tetragonal GaPd$_2$SrSi [P4/nmm] by PET-MAD-S 1.6 (machine-learned potential) (remark: without LO-TO splitting) -> highest optical phonon frequency at Γ 305 cm^-1
tetragonal CuRuMo$_2$ [P4mm] by MACE-MPA-0 (machine-learned potential) (remark: without LO-TO splitting) -> highest optical phonon frequency at Γ 181 cm^-1
tetragonal AlCu$_2$Pt [I$\bar{4}$m2] by GGA-PBEsol (remark: without LO-TO splitting) -> highest optical phonon frequency at Γ 290 cm^-1
cubic PtCoSi [F$\bar{4}$3m] by GGA-PBEsol (remark: without LO-TO splitting) -> highest optical phonon frequency at Γ 391 cm^-1
tetragonal AuAsO$_4$ [I$\bar{4}$] by MACE-MPA-0 (machine-learned potential) (remark: without LO-TO splitting) -> highest optical phonon frequency at Γ 744 cm^-1
FeTi2Si2 [P4/mbm] by GGA-PBEsol (remark: without LO-TO splitting) -> highest optical phonon frequency at Γ 478 cm^-1
cubic InCo$_4$S$_8$ [F$\bar{4}$3m] by PET-OMat-S (machine-learned potential) (remark: without LO-TO splitting) -> highest optical phonon frequency at Γ 395 cm^-1
tetragonal Ga$_2$Co$_4$Mn$_2$C [I4/mmm] by r²SCAN (remark: doubtful: it relaxed to a cell whose proportions differ from the given one's by over 8%; without LO-TO splitting) -> highest optical phonon frequency at Γ 645 cm^-1
tetragonal Mn$_8$Si [I4/mmm] by GGA-PBEsol (remark: without LO-TO splitting) -> highest optical phonon frequency at Γ 352 cm^-1
orthorhombic SnAg$_5$Sc$_6$ [Immm] by GGA-PBEsol (remark: without LO-TO splitting) -> highest optical phonon frequency at Γ 228 cm^-1
triclinic Ga$_2$Au$_8$Sc [P$\bar{1}$] by GGA-PBEsol (remark: without LO-TO splitting) -> highest optical phonon frequency at Γ 220 cm^-1
tetragonal Ga$_3$CuIr$_4$ [I4/mmm] by GGA-PBEsol (remark: without LO-TO splitting) -> highest optical phonon frequency at Γ 253 cm^-1
monoclinic PdV$_5$ [C2/m] by SevenNet-l3i5 (machine-learned potential) (remark: without LO-TO splitting) -> highest optical phonon frequency at Γ 252 cm^-1
trigonal PdCo$_5$ [P$\bar{3}$m1] by MEAM (force field) (remark: without LO-TO splitting) -> highest optical phonon frequency at Γ 314 cm^-1
Be2SnSiP4 [I-4] by GGA-PBEsol (remark: without LO-TO splitting) -> highest optical phonon frequency at Γ 620 cm^-1
orthorhombic Ru$_2$BaO$_6$ [Pbam] by SevenNet-l3i5 (machine-learned potential) (remark: without LO-TO splitting) -> highest optical phonon frequency at Γ 616 cm^-1
IrCo4Ag3 [P3m1] by GGA-PBEsol (remark: without LO-TO splitting) -> highest optical phonon frequency at Γ 298 cm^-1
monoclinic ZnCd$_3$S$_3$Se [Cm] by GGA-PBEsol (remark: without LO-TO splitting) -> highest optical phonon frequency at Γ 298 cm^-1
tetragonal ZnCoIr$_2$ [P4mm] by GGA-PBEsol (remark: without LO-TO splitting) -> highest optical phonon frequency at Γ 253 cm^-1
monoclinic Bi$_2$AgS$_3$F [P2$_1$/m] by GGA-PBEsol (remark: without LO-TO splitting) -> highest optical phonon frequency at Γ 295 cm^-1
cubic IrBa$_2$O$_6$ [Fm$\bar{3}$m] by GGA-PBEsol (remark: without LO-TO splitting) -> highest optical phonon frequency at Γ 736 cm^-1
tetragonal NbHf$_2$C$_3$ [I4/mmm] by PET-OMAD-S (machine-learned potential) (remark: without LO-TO splitting) -> highest optical phonon frequency at Γ 655 cm^-1
tetragonal La$_5$Ca [P4/mmm] by MACE-MPA-0 (machine-learned potential) (remark: without LO-TO splitting) -> highest optical phonon frequency at Γ 135 cm^-1
TaRhCuGa [F-43m] by SevenNet-l3i5+D3(BJ) (machine-learned potential) (remark: without LO-TO splitting) -> highest optical phonon frequency at Γ 208 cm^-1